Relaxed structures from a DFT study of the reaction Si2H5* → SiH2* + SiH3* (decomposition of an adsorbed fragment; the group's SiH3 moves to a surface Si atom that is three or more bonds from its site, and its Si atom bonds to a surface Si atom that is two bonds from its site) at the two atoms of one dimer (Si-Si2H5 and Si-H) on otherwise clean Si(001)-2×1

They can include metastable forms and reference structures, such as a clean host or a free molecule. Learned potentials proposed many of the starting structures, and made any amorphous part.

A slab (H38Si114), relaxed in r2SCAN+rVV10 with the first 64 atoms held:
152
Lattice="15.3748 0 0 0 15.3748 0 0 0 25" pbc="T T F"
H 1.922 0.789 6
H 5.766 0.789 6
H 9.609 0.789 6
H 13.453 0.789 6
H 1.922 3.055 6
H 5.766 3.055 6
H 9.609 3.055 6
H 13.453 3.055 6
H 1.922 4.633 6
H 5.766 4.633 6
H 9.609 4.633 6
H 13.453 4.633 6
H 1.922 6.899 6
H 5.766 6.899 6
H 9.609 6.899 6
H 13.453 6.899 6
H 1.922 8.476 6
H 5.766 8.476 6
H 9.609 8.476 6
H 13.453 8.476 6
H 1.922 10.742 6
H 5.766 10.742 6
H 9.609 10.742 6
H 13.453 10.742 6
H 1.922 12.32 6
H 5.766 12.32 6
H 9.609 12.32 6
H 13.453 12.32 6
H 1.922 14.586 6
H 5.766 14.586 6
H 9.609 14.586 6
H 13.453 14.586 6
Si 1.922 1.922 6.968
Si 5.766 1.922 6.968
Si 9.609 1.922 6.968
Si 13.453 1.922 6.968
Si 1.922 5.766 6.968
Si 5.766 5.766 6.968
Si 9.609 5.766 6.968
Si 13.453 5.766 6.968
Si 1.922 9.609 6.968
Si 5.766 9.609 6.968
Si 9.609 9.609 6.968
Si 13.453 9.609 6.968
Si 1.922 13.453 6.968
Si 5.766 13.453 6.968
Si 9.609 13.453 6.968
Si 13.453 13.453 6.968
Si 0 1.922 8.327
Si 3.844 1.922 8.327
Si 7.687 1.922 8.327
Si 11.531 1.922 8.327
Si 0 5.766 8.327
Si 3.844 5.766 8.327
Si 7.687 5.766 8.327
Si 11.531 5.766 8.327
Si 0 9.609 8.327
Si 3.844 9.609 8.327
Si 7.687 9.609 8.327
Si 11.531 9.609 8.327
Si 0 13.453 8.327
Si 3.844 13.453 8.327
Si 7.687 13.453 8.327
Si 11.531 13.453 8.327
Si 3.861 0 9.686
Si 7.624 0 9.682
Si 11.547 0 9.687
Si 15.312 -0.001 9.682
Si 3.898 3.843 9.682
Si 7.674 3.842 9.685
Si 11.591 3.847 9.692
Si 15.352 3.844 9.688
Si 3.856 7.687 9.683
Si 7.63 7.687 9.675
Si 11.562 7.687 9.681
Si 15.31 7.687 9.682
Si 3.898 11.533 9.679
Si 7.675 11.534 9.684
Si 11.595 11.53 9.689
Si 15.352 11.532 9.687
Si 9.577 0.001 10.943
Si 1.944 3.845 10.945
Si 1.888 7.685 10.94
Si 9.59 7.687 10.922
Si 1.945 11.531 10.942
Si 1.891 15.372 10.94
Si 9.634 3.85 10.959
Si 9.638 11.532 10.951
Si 5.74 -0.001 11.143
Si 5.791 3.831 11.128
Si 5.743 7.685 11.124
Si 5.791 11.546 11.123
Si 13.426 15.373 11.143
Si 13.48 3.855 11.157
Si 13.432 7.688 11.151
Si 13.481 11.521 11.157
Si 9.652 9.598 12.248
Si 1.918 1.919 12.265
Si 9.61 1.919 12.278
Si 1.916 5.766 12.269
Si 9.643 5.783 12.263
Si 1.914 9.609 12.26
Si 1.925 13.453 12.27
Si 9.613 13.457 12.278
Si 5.751 5.756 12.52
Si 5.751 9.619 12.508
Si 5.769 1.919 12.553
Si 13.458 1.92 12.551
Si 13.457 5.778 12.577
Si 13.459 9.6 12.577
Si 5.769 13.454 12.553
Si 13.46 13.452 12.554
Si 7.786 5.797 13.746
Si 7.792 9.58 13.717
Si 0.109 1.815 13.805
Si 7.794 1.801 13.817
Si 3.737 2.02 13.795
Si 11.432 2.018 13.808
Si 3.731 5.657 13.768
Si 11.404 5.726 13.812
Si 0.123 5.897 13.83
Si 0.127 9.479 13.828
Si 3.73 9.717 13.752
Si 11.405 9.657 13.806
Si 3.743 13.341 13.806
Si 11.433 13.355 13.812
Si 0.114 13.552 13.81
Si 7.794 13.572 13.815
Si 8.721 3.809 14.54
Si 0.99 3.852 14.525
Si 1.003 11.517 14.534
Si 8.718 11.562 14.532
Si 2.855 15.368 14.54
Si 10.541 -0.001 14.554
Si 2.977 7.69 14.657
Si 8.414 7.698 14.994
Si 10.834 7.695 15
Si 3.213 3.844 15.229
Si 10.932 3.862 15.225
Si 3.234 11.51 15.243
Si 10.927 11.512 15.229
Si 0.671 7.688 15.336
Si 0.632 15.373 15.261
Si 8.312 15.373 15.282
H 4.155 7.946 16.161
H 11.32 7.698 16.412
H 4.92 5.782 16.89
Si 7.332 7.891 17.066
Si 5.073 7.229 17.179
H 7.436 9.294 17.549
H 7.946 6.997 18.089
H 4.47 7.55 18.496

A slab (H38Si114), relaxed in r2SCAN+rVV10 with the first 64 atoms held:
152
Lattice="15.3748 0 0 0 15.3748 0 0 0 25" pbc="T T F"
H 1.922 0.789 6
H 5.766 0.789 6
H 9.609 0.789 6
H 13.453 0.789 6
H 1.922 3.055 6
H 5.766 3.055 6
H 9.609 3.055 6
H 13.453 3.055 6
H 1.922 4.633 6
H 5.766 4.633 6
H 9.609 4.633 6
H 13.453 4.633 6
H 1.922 6.899 6
H 5.766 6.899 6
H 9.609 6.899 6
H 13.453 6.899 6
H 1.922 8.476 6
H 5.766 8.476 6
H 9.609 8.476 6
H 13.453 8.476 6
H 1.922 10.742 6
H 5.766 10.742 6
H 9.609 10.742 6
H 13.453 10.742 6
H 1.922 12.32 6
H 5.766 12.32 6
H 9.609 12.32 6
H 13.453 12.32 6
H 1.922 14.586 6
H 5.766 14.586 6
H 9.609 14.586 6
H 13.453 14.586 6
Si 1.922 1.922 6.968
Si 5.766 1.922 6.968
Si 9.609 1.922 6.968
Si 13.453 1.922 6.968
Si 1.922 5.766 6.968
Si 5.766 5.766 6.968
Si 9.609 5.766 6.968
Si 13.453 5.766 6.968
Si 1.922 9.609 6.968
Si 5.766 9.609 6.968
Si 9.609 9.609 6.968
Si 13.453 9.609 6.968
Si 1.922 13.453 6.968
Si 5.766 13.453 6.968
Si 9.609 13.453 6.968
Si 13.453 13.453 6.968
Si 0 1.922 8.327
Si 3.844 1.922 8.327
Si 7.687 1.922 8.327
Si 11.531 1.922 8.327
Si 0 5.766 8.327
Si 3.844 5.766 8.327
Si 7.687 5.766 8.327
Si 11.531 5.766 8.327
Si 0 9.609 8.327
Si 3.844 9.609 8.327
Si 7.687 9.609 8.327
Si 11.531 9.609 8.327
Si 0 13.453 8.327
Si 3.844 13.453 8.327
Si 7.687 13.453 8.327
Si 11.531 13.453 8.327
Si 3.862 0.001 9.69
Si 7.627 0.002 9.688
Si 11.541 0.002 9.691
Si 15.308 0.001 9.684
Si 3.903 3.841 9.676
Si 7.674 3.841 9.683
Si 11.597 3.841 9.68
Si 15.356 3.844 9.685
Si 3.859 7.689 9.684
Si 7.633 7.688 9.679
Si 11.564 7.691 9.676
Si 15.313 7.688 9.683
Si 3.903 11.532 9.681
Si 7.67 11.531 9.687
Si 11.583 11.529 9.691
Si 15.35 11.531 9.687
Si 1.889 0.001 10.942
Si 1.953 3.844 10.937
Si 9.643 3.832 10.937
Si 1.892 7.687 10.943
Si 9.598 7.69 10.922
Si 1.948 11.533 10.939
Si 9.575 0.006 10.96
Si 9.627 11.522 10.963
Si 13.422 0.005 11.145
Si 5.788 3.831 11.126
Si 13.481 3.847 11.142
Si 5.742 7.69 11.129
Si 13.432 7.688 11.145
Si 5.791 11.539 11.138
Si 13.473 11.528 11.148
Si 5.742 0.003 11.15
Si 9.677 5.767 12.216
Si 1.921 1.925 12.268
Si 9.61 1.928 12.295
Si 1.926 5.763 12.268
Si 1.918 9.612 12.267
Si 9.635 9.589 12.272
Si 1.919 13.453 12.268
Si 9.605 13.453 12.281
Si 5.752 5.758 12.513
Si 5.75 9.613 12.537
Si 5.771 1.927 12.562
Si 13.444 1.928 12.555
Si 13.445 5.765 12.551
Si 13.439 9.607 12.56
Si 5.767 13.455 12.56
Si 13.449 13.456 12.55
Si 7.83 5.783 13.654
Si 0.104 1.821 13.802
Si 7.803 1.837 13.822
Si 3.737 2.033 13.804
Si 11.428 2.059 13.83
Si 3.745 5.655 13.801
Si 11.411 5.689 13.789
Si 0.105 5.869 13.797
Si 0.101 9.503 13.801
Si 7.785 9.567 13.773
Si 3.732 9.723 13.803
Si 11.403 9.655 13.812
Si 3.733 13.348 13.804
Si 11.423 13.368 13.807
Si 0.102 13.559 13.804
Si 7.792 13.576 13.824
Si 2.849 0.004 14.537
Si 10.549 0.029 14.546
Si 0.994 3.846 14.544
Si 2.86 7.687 14.53
Si 0.987 11.53 14.539
Si 8.716 11.565 14.552
Si 8.659 3.851 14.693
Si 8.461 7.638 14.962
Si 10.868 7.662 14.971
Si 10.929 11.521 15.225
Si 0.625 0.004 15.257
Si 8.325 0.019 15.264
Si 3.225 3.846 15.27
Si 10.966 3.886 15.298
Si 0.638 7.684 15.251
Si 3.213 11.535 15.267
H 7.756 4.003 16.27
H 11.346 7.649 16.387
H 5.886 7.277 16.748
Si 7.356 7.146 16.962
Si 7.731 4.9 17.55
H 7.74 7.961 18.147
H 9.036 4.634 18.194
H 6.622 4.277 18.316

A slab (H38Si114), relaxed in r2SCAN+rVV10 with the first 64 atoms held:
152
Lattice="15.3748 0 0 0 15.3748 0 0 0 25" pbc="T T F"
H 1.922 0.789 6
H 5.766 0.789 6
H 9.609 0.789 6
H 13.453 0.789 6
H 1.922 3.055 6
H 5.766 3.055 6
H 9.609 3.055 6
H 13.453 3.055 6
H 1.922 4.633 6
H 5.766 4.633 6
H 9.609 4.633 6
H 13.453 4.633 6
H 1.922 6.899 6
H 5.766 6.899 6
H 9.609 6.899 6
H 13.453 6.899 6
H 1.922 8.476 6
H 5.766 8.476 6
H 9.609 8.476 6
H 13.453 8.476 6
H 1.922 10.742 6
H 5.766 10.742 6
H 9.609 10.742 6
H 13.453 10.742 6
H 1.922 12.32 6
H 5.766 12.32 6
H 9.609 12.32 6
H 13.453 12.32 6
H 1.922 14.586 6
H 5.766 14.586 6
H 9.609 14.586 6
H 13.453 14.586 6
Si 1.922 1.922 6.968
Si 5.766 1.922 6.968
Si 9.609 1.922 6.968
Si 13.453 1.922 6.968
Si 1.922 5.766 6.968
Si 5.766 5.766 6.968
Si 9.609 5.766 6.968
Si 13.453 5.766 6.968
Si 1.922 9.609 6.968
Si 5.766 9.609 6.968
Si 9.609 9.609 6.968
Si 13.453 9.609 6.968
Si 1.922 13.453 6.968
Si 5.766 13.453 6.968
Si 9.609 13.453 6.968
Si 13.453 13.453 6.968
Si 0 1.922 8.327
Si 3.844 1.922 8.327
Si 7.687 1.922 8.327
Si 11.531 1.922 8.327
Si 0 5.766 8.327
Si 3.844 5.766 8.327
Si 7.687 5.766 8.327
Si 11.531 5.766 8.327
Si 0 9.609 8.327
Si 3.844 9.609 8.327
Si 7.687 9.609 8.327
Si 11.531 9.609 8.327
Si 0 13.453 8.327
Si 3.844 13.453 8.327
Si 7.687 13.453 8.327
Si 11.531 13.453 8.327
Si 3.879 0 9.691
Si 7.654 0 9.695
Si 11.576 0 9.676
Si 15.33 0 9.676
Si 3.884 3.844 9.676
Si 7.651 3.844 9.678
Si 11.57 3.844 9.698
Si 15.34 3.843 9.694
Si 3.875 7.687 9.69
Si 7.642 7.687 9.684
Si 11.573 7.687 9.673
Si 15.328 7.687 9.673
Si 3.884 11.531 9.675
Si 7.652 11.531 9.678
Si 11.572 11.531 9.697
Si 15.34 11.533 9.693
Si 9.63 0.003 10.946
Si 1.934 3.846 10.947
Si 1.901 7.686 10.937
Si 9.616 7.687 10.924
Si 1.934 11.531 10.946
Si 1.906 15.373 10.939
Si 9.6 3.849 10.955
Si 9.603 11.53 10.954
Si 13.451 0 11.132
Si 5.766 3.841 11.119
Si 5.76 7.686 11.149
Si 13.449 7.688 11.127
Si 5.767 11.535 11.117
Si 5.765 0 11.152
Si 13.457 3.846 11.164
Si 13.458 11.53 11.163
Si 1.917 1.918 12.265
Si 9.607 1.923 12.281
Si 1.916 5.769 12.268
Si 9.578 5.78 12.259
Si 1.914 9.606 12.261
Si 9.583 9.597 12.254
Si 1.921 13.454 12.27
Si 9.611 13.458 12.277
Si 5.761 1.932 12.543
Si 5.766 5.747 12.537
Si 5.766 9.627 12.53
Si 5.76 13.441 12.543
Si 13.451 1.909 12.559
Si 13.474 5.787 12.557
Si 13.478 9.589 12.557
Si 13.455 13.465 12.56
Si 0.107 1.808 13.803
Si 11.424 1.804 13.821
Si 3.735 2.025 13.793
Si 7.781 2.029 13.806
Si 3.731 5.659 13.764
Si 7.795 5.699 13.778
Si 11.413 5.817 13.77
Si 0.126 5.904 13.831
Si 0.131 9.472 13.832
Si 11.416 9.56 13.766
Si 3.73 9.713 13.75
Si 7.797 9.675 13.766
Si 3.74 13.335 13.803
Si 7.783 13.352 13.799
Si 0.111 13.559 13.809
Si 11.426 13.578 13.819
Si 8.659 0.003 14.547
Si 0.978 3.85 14.519
Si 10.496 3.814 14.538
Si 0.991 11.52 14.529
Si 10.503 11.565 14.53
Si 2.868 15.368 14.538
Si 2.991 7.689 14.68
Si 8.274 7.69 14.955
Si 10.69 7.691 15.025
Si 3.198 3.847 15.22
Si 8.28 3.866 15.233
Si 3.217 11.507 15.233
Si 8.291 11.512 15.209
Si 10.883 0.003 15.277
Si 0.671 7.687 15.348
Si 0.646 15.373 15.259
H 4.123 7.935 16.169
H 11.242 7.692 16.41
H 4.787 5.752 16.941
Si 7.288 7.795 17.081
Si 5.014 7.193 17.207
H 7.419 9.161 17.655
H 7.901 6.826 18.034
H 4.397 7.573 18.502

A slab (H38Si114), relaxed in r2SCAN+rVV10 with the first 64 atoms held:
152
Lattice="15.3748 0 0 0 15.3748 0 0 0 25" pbc="T T F"
H 1.922 0.789 6
H 5.766 0.789 6
H 9.609 0.789 6
H 13.453 0.789 6
H 1.922 3.055 6
H 5.766 3.055 6
H 9.609 3.055 6
H 13.453 3.055 6
H 1.922 4.633 6
H 5.766 4.633 6
H 9.609 4.633 6
H 13.453 4.633 6
H 1.922 6.899 6
H 5.766 6.899 6
H 9.609 6.899 6
H 13.453 6.899 6
H 1.922 8.476 6
H 5.766 8.476 6
H 9.609 8.476 6
H 13.453 8.476 6
H 1.922 10.742 6
H 5.766 10.742 6
H 9.609 10.742 6
H 13.453 10.742 6
H 1.922 12.32 6
H 5.766 12.32 6
H 9.609 12.32 6
H 13.453 12.32 6
H 1.922 14.586 6
H 5.766 14.586 6
H 9.609 14.586 6
H 13.453 14.586 6
Si 1.922 1.922 6.968
Si 5.766 1.922 6.968
Si 9.609 1.922 6.968
Si 13.453 1.922 6.968
Si 1.922 5.766 6.968
Si 5.766 5.766 6.968
Si 9.609 5.766 6.968
Si 13.453 5.766 6.968
Si 1.922 9.609 6.968
Si 5.766 9.609 6.968
Si 9.609 9.609 6.968
Si 13.453 9.609 6.968
Si 1.922 13.453 6.968
Si 5.766 13.453 6.968
Si 9.609 13.453 6.968
Si 13.453 13.453 6.968
Si 0 1.922 8.327
Si 3.844 1.922 8.327
Si 7.687 1.922 8.327
Si 11.531 1.922 8.327
Si 0 5.766 8.327
Si 3.844 5.766 8.327
Si 7.687 5.766 8.327
Si 11.531 5.766 8.327
Si 0 9.609 8.327
Si 3.844 9.609 8.327
Si 7.687 9.609 8.327
Si 11.531 9.609 8.327
Si 0 13.453 8.327
Si 3.844 13.453 8.327
Si 7.687 13.453 8.327
Si 11.531 13.453 8.327
Si 3.879 0 9.693
Si 7.652 0 9.695
Si 11.575 0 9.675
Si 15.329 0 9.677
Si 3.891 3.844 9.675
Si 7.651 3.845 9.68
Si 11.567 3.842 9.694
Si 15.343 3.843 9.692
Si 3.877 7.687 9.692
Si 7.639 7.688 9.687
Si 11.569 7.688 9.67
Si 15.329 7.687 9.674
Si 3.891 11.531 9.675
Si 7.65 11.53 9.681
Si 11.567 11.533 9.694
Si 15.342 11.532 9.693
Si 1.904 0.001 10.941
Si 9.628 0.001 10.943
Si 1.942 3.845 10.941
Si 1.903 7.687 10.94
Si 9.615 7.688 10.924
Si 1.942 11.531 10.942
Si 9.602 3.847 10.955
Si 9.6 11.528 10.956
Si 13.45 0 11.131
Si 5.768 3.846 11.128
Si 13.447 7.687 11.12
Si 5.768 11.528 11.129
Si 5.763 0 11.156
Si 13.455 3.838 11.152
Si 5.757 7.688 11.158
Si 13.455 11.537 11.152
Si 1.921 1.923 12.268
Si 9.609 1.919 12.278
Si 1.922 5.766 12.269
Si 9.58 5.78 12.256
Si 1.92 9.607 12.268
Si 9.577 9.596 12.257
Si 1.92 13.454 12.268
Si 9.609 13.457 12.277
Si 5.759 1.934 12.548
Si 13.462 5.776 12.537
Si 13.461 9.599 12.538
Si 5.761 13.441 12.548
Si 13.45 1.909 12.557
Si 5.768 5.753 12.552
Si 5.769 9.622 12.553
Si 13.448 13.466 12.557
Si 0.106 1.809 13.804
Si 11.424 1.797 13.818
Si 3.734 2.038 13.805
Si 7.783 2.02 13.802
Si 3.738 5.655 13.802
Si 7.806 5.712 13.783
Si 11.418 5.813 13.76
Si 0.107 5.878 13.803
Si 0.106 9.495 13.804
Si 11.417 9.562 13.758
Si 3.738 9.719 13.801
Si 7.805 9.656 13.788
Si 3.735 13.342 13.803
Si 7.785 13.348 13.804
Si 0.104 13.566 13.804
Si 11.422 13.577 13.819
Si 2.862 0.002 14.536
Si 0.982 3.843 14.535
Si 10.507 3.811 14.532
Si 2.86 7.687 14.537
Si 0.978 11.531 14.535
Si 10.503 11.563 14.532
Si 8.663 15.372 14.549
Si 8.313 7.68 14.988
Si 10.718 7.688 15.015
Si 8.294 3.862 15.207
Si 8.293 11.508 15.213
Si 0.639 0 15.265
Si 10.889 0 15.282
Si 3.206 3.848 15.268
Si 0.633 7.686 15.269
Si 3.201 11.529 15.259
H 11.294 7.692 16.39
H 5.939 7.606 17.026
Si 7.423 7.706 17.153
H 7.733 9.031 17.76
H 9.643 5.695 18.211
H 7.415 4.78 18.435
Si 8.233 6.01 18.555
H 8.189 6.485 19.964

A slab (H38Si114), relaxed in r2SCAN+rVV10 with the first 64 atoms held:
152
Lattice="15.3748 0 0 0 15.3748 0 0 0 25" pbc="T T F"
H 1.922 0.789 6
H 5.766 0.789 6
H 9.609 0.789 6
H 13.453 0.789 6
H 1.922 3.055 6
H 5.766 3.055 6
H 9.609 3.055 6
H 13.453 3.055 6
H 1.922 4.633 6
H 5.766 4.633 6
H 9.609 4.633 6
H 13.453 4.633 6
H 1.922 6.899 6
H 5.766 6.899 6
H 9.609 6.899 6
H 13.453 6.899 6
H 1.922 8.476 6
H 5.766 8.476 6
H 9.609 8.476 6
H 13.453 8.476 6
H 1.922 10.742 6
H 5.766 10.742 6
H 9.609 10.742 6
H 13.453 10.742 6
H 1.922 12.32 6
H 5.766 12.32 6
H 9.609 12.32 6
H 13.453 12.32 6
H 1.922 14.586 6
H 5.766 14.586 6
H 9.609 14.586 6
H 13.453 14.586 6
Si 1.922 1.922 6.968
Si 5.766 1.922 6.968
Si 9.609 1.922 6.968
Si 13.453 1.922 6.968
Si 1.922 5.766 6.968
Si 5.766 5.766 6.968
Si 9.609 5.766 6.968
Si 13.453 5.766 6.968
Si 1.922 9.609 6.968
Si 5.766 9.609 6.968
Si 9.609 9.609 6.968
Si 13.453 9.609 6.968
Si 1.922 13.453 6.968
Si 5.766 13.453 6.968
Si 9.609 13.453 6.968
Si 13.453 13.453 6.968
Si 0 1.922 8.327
Si 3.844 1.922 8.327
Si 7.687 1.922 8.327
Si 11.531 1.922 8.327
Si 0 5.766 8.327
Si 3.844 5.766 8.327
Si 7.687 5.766 8.327
Si 11.531 5.766 8.327
Si 0 9.609 8.327
Si 3.844 9.609 8.327
Si 7.687 9.609 8.327
Si 11.531 9.609 8.327
Si 0 13.453 8.327
Si 3.844 13.453 8.327
Si 7.687 13.453 8.327
Si 11.531 13.453 8.327
Si 3.871 0.001 9.694
Si 7.651 0.002 9.696
Si 3.895 3.844 9.678
Si 7.653 3.846 9.682
Si 11.565 3.844 9.697
Si 15.343 3.843 9.69
Si 3.87 7.685 9.688
Si 7.64 7.685 9.683
Si 11.57 7.686 9.672
Si 15.324 7.689 9.678
Si 3.89 11.533 9.67
Si 7.663 11.53 9.675
Si 11.587 11.535 9.684
Si 15.344 11.532 9.689
Si 11.56 15.372 9.687
Si 15.318 15.373 9.682
Si 1.897 -0.001 10.944
Si 1.942 3.843 10.94
Si 1.899 7.688 10.942
Si 9.612 7.681 10.922
Si 1.944 11.532 10.937
Si 9.622 11.533 10.933
Si 9.598 3.853 10.965
Si 9.61 15.371 10.97
Si 5.775 3.848 11.136
Si 5.753 7.676 11.143
Si 13.443 7.697 11.131
Si 5.776 11.534 11.109
Si 13.438 15.362 11.146
Si 5.76 0.008 11.151
Si 13.458 3.838 11.15
Si 13.468 11.536 11.155
Si 9.676 9.602 12.219
Si 1.922 1.923 12.27
Si 9.603 1.928 12.294
Si 1.922 5.765 12.268
Si 9.578 5.785 12.272
Si 1.926 9.612 12.266
Si 1.918 13.449 12.269
Si 9.662 13.434 12.283
Si 13.463 5.775 12.534
Si 5.751 9.622 12.512
Si 5.748 13.44 12.531
Si 5.766 1.935 12.559
Si 13.451 1.91 12.554
Si 5.773 5.758 12.562
Si 13.445 9.607 12.554
Si 13.427 13.452 12.578
Si 7.827 9.586 13.656
Si 0.106 1.808 13.806
Si 11.431 1.815 13.821
Si 3.737 2.039 13.806
Si 7.786 2.044 13.829
Si 3.739 5.652 13.802
Si 7.807 5.714 13.814
Si 11.425 5.818 13.764
Si 0.107 5.876 13.801
Si 0.107 9.506 13.797
Si 3.744 9.722 13.8
Si 11.411 9.688 13.793
Si 3.734 13.339 13.803
Si 7.78 13.433 13.775
Si 11.398 13.405 13.849
Si 0.1 13.555 13.804
Si 2.864 0.002 14.534
Si 0.982 3.842 14.536
Si 10.509 3.824 14.549
Si 2.865 7.687 14.53
Si 0.993 11.531 14.543
Si 8.723 0.039 14.555
Si 8.734 11.489 14.692
Si 8.398 7.709 14.949
Si 10.803 7.739 14.986
Si 10.93 15.327 15.192
Si 3.206 3.847 15.271
Si 8.295 3.875 15.251
Si 0.642 7.693 15.253
Si 3.226 11.528 15.273
Si 11.02 11.517 15.273
Si 0.643 15.368 15.258
H 7.787 11.362 16.273
H 11.315 7.702 16.387
H 5.878 8.1 16.811
Si 7.354 8.226 16.978
Si 7.738 10.473 17.554
H 7.772 7.425 18.16
H 9.038 10.742 18.208
H 6.625 11.107 18.305

A slab (H40Si114), relaxed in r2SCAN+rVV10 with the first 64 atoms held:
154
Lattice="15.3748 0 0 0 15.3748 0 0 0 25" pbc="T T F"
H 1.922 0.789 6
H 5.766 0.789 6
H 9.609 0.789 6
H 13.453 0.789 6
H 1.922 3.055 6
H 5.766 3.055 6
H 9.609 3.055 6
H 13.453 3.055 6
H 1.922 4.633 6
H 5.766 4.633 6
H 9.609 4.633 6
H 13.453 4.633 6
H 1.922 6.899 6
H 5.766 6.899 6
H 9.609 6.899 6
H 13.453 6.899 6
H 1.922 8.476 6
H 5.766 8.476 6
H 9.609 8.476 6
H 13.453 8.476 6
H 1.922 10.742 6
H 5.766 10.742 6
H 9.609 10.742 6
H 13.453 10.742 6
H 1.922 12.32 6
H 5.766 12.32 6
H 9.609 12.32 6
H 13.453 12.32 6
H 1.922 14.586 6
H 5.766 14.586 6
H 9.609 14.586 6
H 13.453 14.586 6
Si 1.922 1.922 6.968
Si 5.766 1.922 6.968
Si 9.609 1.922 6.968
Si 13.453 1.922 6.968
Si 1.922 5.766 6.968
Si 5.766 5.766 6.968
Si 9.609 5.766 6.968
Si 13.453 5.766 6.968
Si 1.922 9.609 6.968
Si 5.766 9.609 6.968
Si 9.609 9.609 6.968
Si 13.453 9.609 6.968
Si 1.922 13.453 6.968
Si 5.766 13.453 6.968
Si 9.609 13.453 6.968
Si 13.453 13.453 6.968
Si 0 1.922 8.327
Si 3.844 1.922 8.327
Si 7.687 1.922 8.327
Si 11.531 1.922 8.327
Si 0 5.766 8.327
Si 3.844 5.766 8.327
Si 7.687 5.766 8.327
Si 11.531 5.766 8.327
Si 0 9.609 8.327
Si 3.844 9.609 8.327
Si 7.687 9.609 8.327
Si 11.531 9.609 8.327
Si 0 13.453 8.327
Si 3.844 13.453 8.327
Si 7.687 13.453 8.327
Si 11.531 13.453 8.327
Si 3.873 0.002 9.7
Si 7.649 0.003 9.702
Si 11.548 0.008 9.699
Si 15.316 0.001 9.681
Si 3.879 3.838 9.671
Si 7.652 3.842 9.669
Si 11.593 3.827 9.671
Si 15.353 3.839 9.69
Si 3.883 7.695 9.674
Si 7.648 7.691 9.681
Si 11.588 7.699 9.657
Si 15.343 7.689 9.667
Si 3.887 11.527 9.69
Si 7.646 11.527 9.689
Si 11.542 11.525 9.709
Si 15.335 11.534 9.694
Si 1.892 0.002 10.945
Si 9.626 3.807 10.899
Si 1.919 7.687 10.925
Si 9.637 7.719 10.899
Si 9.596 0.022 10.997
Si 1.941 3.848 10.958
Si 1.927 11.532 10.954
Si 9.576 11.504 10.998
Si 13.436 0.005 11.145
Si 5.762 3.834 11.104
Si 13.471 3.823 11.14
Si 5.757 7.709 11.133
Si 13.464 7.69 11.108
Si 5.765 0.004 11.167
Si 5.772 11.519 11.152
Si 13.443 11.54 11.152
Si 9.723 5.764 12.107
Si 1.911 1.92 12.281
Si 9.592 1.96 12.331
Si 1.983 5.781 12.262
Si 1.943 9.599 12.251
Si 9.545 9.563 12.332
Si 1.911 13.459 12.28
Si 9.59 13.45 12.298
Si 5.746 5.758 12.473
Si 13.487 5.769 12.5
Si 13.444 9.598 12.53
Si 5.76 1.946 12.562
Si 13.433 1.915 12.578
Si 5.768 9.607 12.588
Si 5.763 13.442 12.561
Si 13.442 13.464 12.568
Si 7.878 5.767 13.457
Si 0.135 5.802 13.746
Si 11.45 5.761 13.697
Si 0.098 1.801 13.826
Si 11.389 1.887 13.835
Si 3.732 2.029 13.809
Si 3.757 5.716 13.8
Si 11.417 9.543 13.791
Si 0.109 9.562 13.76
Si 3.71 9.663 13.781
Si 7.78 13.346 13.835
Si 3.734 13.351 13.809
Si 0.098 13.576 13.823
Si 11.41 13.559 13.827
Si 7.754 2.051 13.885
Si 7.772 9.585 13.914
Si 1.04 3.806 14.539
Si 1.02 11.563 14.538
Si 2.855 0.002 14.55
Si 8.667 0.006 14.59
Si 10.501 11.54 14.564
Si 10.838 3.886 14.967
Si 8.444 4.072 14.988
Si 8.366 7.494 14.974
Si 10.765 7.608 14.976
Si 0.812 7.679 15.003
Si 3.216 7.693 14.988
Si 10.886 0.024 15.231
Si 3.253 3.867 15.23
Si 3.231 11.509 15.219
Si 8.295 11.499 15.249
Si 0.632 0.001 15.286
H 6.114 5.712 16.291
H 11.382 3.966 16.356
H 11.331 7.581 16.357
H 0.235 7.673 16.379
Si 7.596 5.766 16.465
H 5.44 8.307 17.144
Si 4.017 7.872 17.183
H 7.892 5.773 17.926
H 3.923 6.579 17.907
H 3.227 8.897 17.912
